| Crystal | Space group | Case | Method | Remark | ΔE_sub [eV] |
|---|---|---|---|---|---|
| hexagonal Cr2N | - | indium substitutional on chromium (InCr), 1 in 18 | OFR2 | doubtful: it includes the strain energy of another functional's geometry | 2.72 |
| BaSiO3 | P212121 | V substituting for Si, 1 in 8 | HSE06 | - | 1.16 |
| Al8P5Sb3 | Amm2 | Si substituting for P (site 1 of 4), 1 in 20 | PBEsol | - | 1.78 |
| Nb2CN | Cmc21, no. 36 | arsenic substitutional on nitrogen (AsN), 1 in 8 | PET-OMat-S (machine-learned potential) | - | 3.64 |
| Ir3NbY2 | P63/mmc, no. 194 | tantalum substitutional on niobium (TaNb), 1 in 6 | MACE-MPA-0 (machine-learned potential) | - | -0.11 |
| WP2 | C2/m | Cl substituting for P (6-fold site), 1 in 24 | PET-OMat-S (machine-learned potential) | - | 1.92 |
| Al3MnLa | R-3m, no. 166 | cobalt substitutional on manganese (CoMn), 1 in 7 | r2SCAN+rVV10 | - | -0.69 |
| SnPbSTe | P-1, no. 2 | iodine substitutional on tellurium (ITe) (next to 4 Pb and 2 Sn), 1 in 8 | r²SCAN | doubtful: it includes the strain energy of another functional's geometry | 0.05 |
| Bi2GaLa | P6/mmm, no. 191 | tellurium substitutional on bismuth (TeBi) (next to 4 Bi and 4 La), 1 in 24 | PET-MAD-S 1.6 (machine-learned potential) | - | -0.63 |
| Sc4SiTe3 | I4/mmm, no. 139 | antimony substitutional on silicon (SbSi), 1 in 4 | MACE-MPA-0 (machine-learned potential) | - | -0.63 |
| Pd3Se2 | R3, no. 146 | bromine substitutional on selenium (BrSe), 1 in 14 | r2SCAN+SOC | doubtful: it includes the strain energy of another functional's geometry | 0.84 |
| Cd3Zn5S5Se3 | Pm | I substituting for Se (next to 3 Cd and 1 Zn), 1 in 6 | MACE-MPA-0 (machine-learned potential) | - | 0.73 |
| Ga3In3PAs5 | Cm, no. 8 | zinc substitutional on gallium (ZnGa) (site 2 of 3), 1 in 9 | r²SCAN | doubtful | 0.66 |
| GaIn2P3 | Pmm2, no. 25 | arsenic substitutional on phosphorus (AsP) (site 4 of 4), 1 in 12 | r²SCAN | - | 0.07 |
| GaInPd2Ti2 | P-6m2, no. 187 | zirconium substitutional on titanium (ZrTi), 1 in 12 | PBEsol | - | -0.28 |
| Bi2Si3O9 | P63/m | Sr substituting for Bi, 1 in 4 | r²SCAN | - | -2.39 |